Relaxed structures from a DFT study of CH3CH2CH2CH2 adsorbed on Ir(100)

They can include metastable forms and reference structures, such as a clean host or a free molecule. Learned potentials proposed many of the starting structures, and made any amorphous part.

A slab (C4H9Ir80), relaxed in rev-vdW-DF2 with the first 48 atoms held:
93
Lattice="10.9144 0 0 0 10.9144 0 0 0 27.5" pbc="T T F"
Ir 0 0 6
Ir 2.729 0 6
Ir 5.457 0 6
Ir 8.186 0 6
Ir 0 2.729 6
Ir 2.729 2.729 6
Ir 5.457 2.729 6
Ir 8.186 2.729 6
Ir 0 5.457 6
Ir 2.729 5.457 6
Ir 5.457 5.457 6
Ir 8.186 5.457 6
Ir 0 8.186 6
Ir 2.729 8.186 6
Ir 5.457 8.186 6
Ir 8.186 8.186 6
Ir 1.364 1.364 7.929
Ir 4.093 1.364 7.929
Ir 6.822 1.364 7.929
Ir 9.55 1.364 7.929
Ir 1.364 4.093 7.929
Ir 4.093 4.093 7.929
Ir 6.822 4.093 7.929
Ir 9.55 4.093 7.929
Ir 1.364 6.822 7.929
Ir 4.093 6.822 7.929
Ir 6.822 6.822 7.929
Ir 9.55 6.822 7.929
Ir 1.364 9.55 7.929
Ir 4.093 9.55 7.929
Ir 6.822 9.55 7.929
Ir 9.55 9.55 7.929
Ir 0 0 9.859
Ir 2.729 0 9.859
Ir 5.457 0 9.859
Ir 8.186 0 9.859
Ir 0 2.729 9.859
Ir 2.729 2.729 9.859
Ir 5.457 2.729 9.859
Ir 8.186 2.729 9.859
Ir 0 5.457 9.859
Ir 2.729 5.457 9.859
Ir 5.457 5.457 9.859
Ir 8.186 5.457 9.859
Ir 0 8.186 9.859
Ir 2.729 8.186 9.859
Ir 5.457 8.186 9.859
Ir 8.186 8.186 9.859
Ir 1.365 1.362 11.832
Ir 4.087 1.357 11.837
Ir 6.819 1.367 11.818
Ir 9.549 1.367 11.817
Ir 1.361 4.094 11.815
Ir 4.095 4.093 11.816
Ir 6.825 4.094 11.815
Ir 9.547 4.095 11.815
Ir 1.366 6.828 11.82
Ir 4.093 6.826 11.82
Ir 6.824 6.817 11.812
Ir 9.55 6.819 11.814
Ir 1.373 9.555 11.84
Ir 4.09 9.553 11.839
Ir 6.821 9.551 11.812
Ir 9.552 9.55 11.815
Ir 5.474 0 13.645
Ir 8.185 -0.001 13.636
Ir 10.897 0 13.637
Ir 2.728 2.748 13.632
Ir 5.461 2.734 13.639
Ir 8.186 2.73 13.639
Ir 10.908 2.735 13.638
Ir -0.001 5.458 13.64
Ir 2.729 5.452 13.635
Ir 5.458 5.457 13.639
Ir 8.186 5.458 13.64
Ir 5.479 8.177 13.631
Ir 8.186 8.185 13.636
Ir 10.9 8.182 13.637
Ir 2.726 0.014 13.716
Ir 2.721 8.162 13.664
H 2.973 8.317 15.645
C 2.687 0.141 15.843
H 2.906 1.2 16.055
H 1.643 10.862 16.143
H 4.665 10.207 16.155
C 3.65 10.149 16.599
H 5.183 7.788 16.698
C 3.215 8.699 16.701
H 2.243 8.619 17.217
H 3.896 6.724 17.315
C 4.254 7.763 17.292
H 3.755 10.547 17.629
H 4.505 8.063 18.322

A slab (C4H9Ir80), relaxed in rev-vdW-DF2 with the first 48 atoms held:
93
Lattice="10.9144 0 0 0 10.9144 0 0 0 27.5" pbc="T T F"
Ir 0 0 6
Ir 2.729 0 6
Ir 5.457 0 6
Ir 8.186 0 6
Ir 0 2.729 6
Ir 2.729 2.729 6
Ir 5.457 2.729 6
Ir 8.186 2.729 6
Ir 0 5.457 6
Ir 2.729 5.457 6
Ir 5.457 5.457 6
Ir 8.186 5.457 6
Ir 0 8.186 6
Ir 2.729 8.186 6
Ir 5.457 8.186 6
Ir 8.186 8.186 6
Ir 1.364 1.364 7.929
Ir 4.093 1.364 7.929
Ir 6.822 1.364 7.929
Ir 9.55 1.364 7.929
Ir 1.364 4.093 7.929
Ir 4.093 4.093 7.929
Ir 6.822 4.093 7.929
Ir 9.55 4.093 7.929
Ir 1.364 6.822 7.929
Ir 4.093 6.822 7.929
Ir 6.822 6.822 7.929
Ir 9.55 6.822 7.929
Ir 1.364 9.55 7.929
Ir 4.093 9.55 7.929
Ir 6.822 9.55 7.929
Ir 9.55 9.55 7.929
Ir 0 0 9.859
Ir 2.729 0 9.859
Ir 5.457 0 9.859
Ir 8.186 0 9.859
Ir 0 2.729 9.859
Ir 2.729 2.729 9.859
Ir 5.457 2.729 9.859
Ir 8.186 2.729 9.859
Ir 0 5.457 9.859
Ir 2.729 5.457 9.859
Ir 5.457 5.457 9.859
Ir 8.186 5.457 9.859
Ir 0 8.186 9.859
Ir 2.729 8.186 9.859
Ir 5.457 8.186 9.859
Ir 8.186 8.186 9.859
Ir 1.362 1.367 11.809
Ir 4.091 1.361 11.83
Ir 6.825 1.363 11.83
Ir 9.551 1.366 11.812
Ir 1.366 4.101 11.81
Ir 4.103 4.082 11.834
Ir 6.814 4.083 11.835
Ir 9.55 4.102 11.81
Ir 1.365 6.823 11.817
Ir 4.096 6.822 11.822
Ir 6.82 6.823 11.822
Ir 9.55 6.823 11.817
Ir 1.366 9.548 11.812
Ir 9.552 9.546 11.811
Ir 4.095 9.554 11.827
Ir 6.82 9.556 11.828
Ir 0.001 0.001 13.634
Ir 0 2.731 13.632
Ir 2.7 2.736 13.632
Ir 8.214 2.734 13.632
Ir 0.001 5.458 13.638
Ir 2.725 5.462 13.641
Ir 5.457 5.474 13.646
Ir 8.19 5.461 13.641
Ir 0.001 8.189 13.637
Ir 2.726 8.185 13.64
Ir 5.457 8.194 13.645
Ir 8.189 8.186 13.641
Ir 2.705 10.911 13.634
Ir 8.208 10.911 13.631
Ir 5.457 0.002 13.704
Ir 5.449 2.76 13.714
C 5.519 1.073 15.509
H 5.51 2.294 15.464
H 6.53 0.946 15.926
H 3.439 1.023 16.113
H 4.148 9.577 16.228
C 4.431 0.784 16.541
H 6.559 9.743 16.867
C 4.439 10.25 17.055
H 4.578 1.469 17.399
C 5.775 9.796 17.638
H 3.648 10.166 17.818
H 5.686 8.792 18.076
H 6.122 10.479 18.43

A slab (C4H9Ir80), relaxed in rev-vdW-DF2 with the first 48 atoms held:
93
Lattice="10.9144 0 0 0 10.9144 0 0 0 27.5" pbc="T T F"
Ir 0 0 6
Ir 2.729 0 6
Ir 5.457 0 6
Ir 8.186 0 6
Ir 0 2.729 6
Ir 2.729 2.729 6
Ir 5.457 2.729 6
Ir 8.186 2.729 6
Ir 0 5.457 6
Ir 2.729 5.457 6
Ir 5.457 5.457 6
Ir 8.186 5.457 6
Ir 0 8.186 6
Ir 2.729 8.186 6
Ir 5.457 8.186 6
Ir 8.186 8.186 6
Ir 1.364 1.364 7.929
Ir 4.093 1.364 7.929
Ir 6.822 1.364 7.929
Ir 9.55 1.364 7.929
Ir 1.364 4.093 7.929
Ir 4.093 4.093 7.929
Ir 6.822 4.093 7.929
Ir 9.55 4.093 7.929
Ir 1.364 6.822 7.929
Ir 4.093 6.822 7.929
Ir 6.822 6.822 7.929
Ir 9.55 6.822 7.929
Ir 1.364 9.55 7.929
Ir 4.093 9.55 7.929
Ir 6.822 9.55 7.929
Ir 9.55 9.55 7.929
Ir 0 0 9.859
Ir 2.729 0 9.859
Ir 5.457 0 9.859
Ir 8.186 0 9.859
Ir 0 2.729 9.859
Ir 2.729 2.729 9.859
Ir 5.457 2.729 9.859
Ir 8.186 2.729 9.859
Ir 0 5.457 9.859
Ir 2.729 5.457 9.859
Ir 5.457 5.457 9.859
Ir 8.186 5.457 9.859
Ir 0 8.186 9.859
Ir 2.729 8.186 9.859
Ir 5.457 8.186 9.859
Ir 8.186 8.186 9.859
Ir 1.364 1.371 11.819
Ir 4.094 1.362 11.814
Ir 6.82 1.361 11.814
Ir 9.55 1.369 11.819
Ir 1.355 4.098 11.842
Ir 4.091 4.093 11.814
Ir 6.823 4.093 11.814
Ir 9.553 4.096 11.838
Ir 1.363 6.818 11.833
Ir 4.094 6.824 11.817
Ir 6.824 6.824 11.818
Ir 9.555 6.815 11.836
Ir 1.368 9.551 11.814
Ir 4.097 9.552 11.815
Ir 6.818 9.552 11.815
Ir 9.548 9.55 11.815
Ir 2.729 0.001 13.64
Ir 5.457 0.001 13.639
Ir 8.185 0 13.639
Ir 2.743 2.724 13.636
Ir 5.457 2.729 13.636
Ir 8.168 2.722 13.633
Ir 2.747 5.457 13.637
Ir 5.459 5.457 13.637
Ir 8.17 5.457 13.643
Ir 0.001 8.205 13.631
Ir 2.735 8.192 13.638
Ir 5.457 8.187 13.638
Ir 8.182 8.191 13.638
Ir 0 10.908 13.633
Ir 0.002 2.703 13.663
Ir 0 5.473 13.719
H 10.782 2.787 15.649
C 0.04 5.66 15.845
H 10.537 6.662 16.034
H 1.106 5.692 16.121
H 9.146 4.563 16.32
H 2.014 3.698 16.6
C 10.799 3.228 16.71
C 10.195 4.624 16.663
C 1.309 3.134 17.231
H 1.652 2.09 17.256
H 10.129 2.545 17.257
H 10.153 5.003 17.706
H 1.371 3.54 18.254

A slab (C4H9Ir80), relaxed in rev-vdW-DF2 with the first 48 atoms held:
93
Lattice="10.9144 0 0 0 10.9144 0 0 0 27.5" pbc="T T F"
Ir 0 0 6
Ir 2.729 0 6
Ir 5.457 0 6
Ir 8.186 0 6
Ir 0 2.729 6
Ir 2.729 2.729 6
Ir 5.457 2.729 6
Ir 8.186 2.729 6
Ir 0 5.457 6
Ir 2.729 5.457 6
Ir 5.457 5.457 6
Ir 8.186 5.457 6
Ir 0 8.186 6
Ir 2.729 8.186 6
Ir 5.457 8.186 6
Ir 8.186 8.186 6
Ir 1.364 1.364 7.929
Ir 4.093 1.364 7.929
Ir 6.822 1.364 7.929
Ir 9.55 1.364 7.929
Ir 1.364 4.093 7.929
Ir 4.093 4.093 7.929
Ir 6.822 4.093 7.929
Ir 9.55 4.093 7.929
Ir 1.364 6.822 7.929
Ir 4.093 6.822 7.929
Ir 6.822 6.822 7.929
Ir 9.55 6.822 7.929
Ir 1.364 9.55 7.929
Ir 4.093 9.55 7.929
Ir 6.822 9.55 7.929
Ir 9.55 9.55 7.929
Ir 0 0 9.859
Ir 2.729 0 9.859
Ir 5.457 0 9.859
Ir 8.186 0 9.859
Ir 0 2.729 9.859
Ir 2.729 2.729 9.859
Ir 5.457 2.729 9.859
Ir 8.186 2.729 9.859
Ir 0 5.457 9.859
Ir 2.729 5.457 9.859
Ir 5.457 5.457 9.859
Ir 8.186 5.457 9.859
Ir 0 8.186 9.859
Ir 2.729 8.186 9.859
Ir 5.457 8.186 9.859
Ir 8.186 8.186 9.859
Ir 1.361 1.37 11.828
Ir 4.09 1.363 11.813
Ir 6.82 1.36 11.812
Ir 9.549 1.366 11.825
Ir 1.368 4.09 11.831
Ir 4.096 4.096 11.809
Ir 6.821 4.095 11.812
Ir 9.547 4.09 11.829
Ir 1.356 6.812 11.832
Ir 4.093 6.83 11.809
Ir 6.823 6.83 11.811
Ir 9.559 6.81 11.836
Ir 9.552 9.549 11.822
Ir 1.361 9.552 11.822
Ir 4.093 9.552 11.816
Ir 6.822 9.552 11.818
Ir 0 0.006 13.645
Ir 5.456 0.003 13.637
Ir 8.182 -0.001 13.641
Ir 2.755 2.723 13.64
Ir 5.458 2.73 13.634
Ir 8.165 2.725 13.632
Ir 2.759 5.47 13.63
Ir 5.457 5.459 13.632
Ir 8.16 5.461 13.633
Ir 0.001 8.201 13.646
Ir 2.733 8.191 13.64
Ir 5.457 8.187 13.638
Ir 8.183 8.189 13.641
Ir 2.732 10.913 13.64
Ir 10.908 2.729 13.697
Ir 0.008 5.487 13.714
C 0.002 3.779 15.515
H 0.009 4.992 15.477
H 2.119 3.494 15.902
H 9.932 3.637 15.991
H 0.803 1.31 16.268
C 1.151 3.433 16.455
C 1.004 2.04 17.074
H 3.124 1.568 17.169
H 1.225 4.189 17.261
H 0.12 2.027 17.734
C 2.254 1.621 17.843
H 2.124 0.63 18.3
H 2.492 2.335 18.646

A slab (C4H9Ir80), relaxed in rev-vdW-DF2 with the first 48 atoms held:
93
Lattice="10.9144 0 0 0 10.9144 0 0 0 27.5" pbc="T T F"
Ir 0 0 6
Ir 2.729 0 6
Ir 5.457 0 6
Ir 8.186 0 6
Ir 0 2.729 6
Ir 2.729 2.729 6
Ir 5.457 2.729 6
Ir 8.186 2.729 6
Ir 0 5.457 6
Ir 2.729 5.457 6
Ir 5.457 5.457 6
Ir 8.186 5.457 6
Ir 0 8.186 6
Ir 2.729 8.186 6
Ir 5.457 8.186 6
Ir 8.186 8.186 6
Ir 1.364 1.364 7.929
Ir 4.093 1.364 7.929
Ir 6.822 1.364 7.929
Ir 9.55 1.364 7.929
Ir 1.364 4.093 7.929
Ir 4.093 4.093 7.929
Ir 6.822 4.093 7.929
Ir 9.55 4.093 7.929
Ir 1.364 6.822 7.929
Ir 4.093 6.822 7.929
Ir 6.822 6.822 7.929
Ir 9.55 6.822 7.929
Ir 1.364 9.55 7.929
Ir 4.093 9.55 7.929
Ir 6.822 9.55 7.929
Ir 9.55 9.55 7.929
Ir 0 0 9.859
Ir 2.729 0 9.859
Ir 5.457 0 9.859
Ir 8.186 0 9.859
Ir 0 2.729 9.859
Ir 2.729 2.729 9.859
Ir 5.457 2.729 9.859
Ir 8.186 2.729 9.859
Ir 0 5.457 9.859
Ir 2.729 5.457 9.859
Ir 5.457 5.457 9.859
Ir 8.186 5.457 9.859
Ir 0 8.186 9.859
Ir 2.729 8.186 9.859
Ir 5.457 8.186 9.859
Ir 8.186 8.186 9.859
Ir 1.367 1.363 11.831
Ir 4.09 1.36 11.836
Ir 6.814 1.36 11.824
Ir 9.55 1.365 11.818
Ir 1.361 4.094 11.816
Ir 4.094 4.091 11.814
Ir 6.827 4.093 11.813
Ir 9.55 4.095 11.817
Ir 1.362 6.82 11.816
Ir 4.094 6.822 11.814
Ir 6.827 6.821 11.813
Ir 9.55 6.819 11.816
Ir 9.551 9.548 11.817
Ir 1.368 9.553 11.832
Ir 4.089 9.554 11.835
Ir 6.814 9.554 11.824
Ir 8.201 -0.001 13.638
Ir 10.905 0 13.64
Ir 2.73 2.745 13.637
Ir 5.462 2.749 13.634
Ir 8.186 2.729 13.641
Ir 10.912 2.732 13.64
Ir -0.001 5.457 13.638
Ir 2.729 5.455 13.637
Ir 5.459 5.457 13.634
Ir 8.187 5.457 13.64
Ir 2.73 8.167 13.635
Ir 5.461 8.166 13.635
Ir 8.186 8.184 13.641
Ir 10.912 8.182 13.639
Ir 2.726 -0.001 13.708
Ir 5.487 10.91 13.681
H 5.141 10.721 15.537
C 2.93 10.83 15.817
H 2.627 9.814 16.116
H 2.203 0.636 16.223
C 4.332 0.229 16.279
H 4.517 1.314 16.31
H 6.902 10.392 17.135
H 4.612 9.371 17.475
C 4.773 10.457 17.576
C 6.227 10.754 17.927
H 6.397 0.921 18.042
H 4.099 10.805 18.38
H 6.517 10.263 18.866
